{"compound": "VHf2Ge2", "space_group": "No. 127", "method": "optB88-vdW", "calculated band-gap energy [eV]": 0.0}
{"compound": "Sc2InN", "space_group": "R-3m", "system": "neutral Sc vacancy, 28-atom cell", "method": "PBEsol", "density of states within about 0.4 eV of the Fermi energy [states/eV per atom]": 0.561}
{"compound": "AgBrCl", "system": "neutral Ag vacancy in a sheet, 36-atom cell", "method": "optB88-vdW", "remark": "doubtful", "WF [eV]": 6.3}
{"compound": "AgScTe2", "space_group": "No. 113", "system": "neutral Te vacancy, 32-atom supercell, referenced to the pure elements", "method": "SevenNet-l3i5 (machine-learned potential)", "formation energy E_f [eV]": 2.0}
{"compound": "FePd2Cu", "space_group": "I4/mmm", "method": "r2SCAN", "calculated band-gap energy [eV]": 0.0}
{"compound": "Zn3AlMn4", "space_group": "No. 229", "method": "PBEsol", "magnetization M [μB per atom]": 1.3}
{"compound": "AgRbS3", "space_group": "No. 15", "system": "(001) face, 3.5-Å-thick slab", "method": "HSE06", "valence band maximum below the vacuum level [eV]": 5.3}
{"compound": "PtTiSr2O6", "space_group": "No. 87", "method": "HISS", "calculated widest DOS gap near the Fermi level E_F [eV]": 3.449, "calculated highest occupied to lowest unoccupied eigenvalue gap [eV]": 3.449}